Crystal & Case & Functional & Remark & ¹⁷O NMR quadrupolar coupling parameter C_Q [MHz] & Quadrupolar asymmetry \\
\hline
InGaZnO$_{4}$ (amorphous) & O atom (bonded to 2 In, 1 Ga and 1 Zn at 1.96 to 2.37 Å), defect-free, quenched sample 5 & DFT (r2SCAN) & such values missed their lab check; a learned potential made the glass & 2.82 & 0.68 \\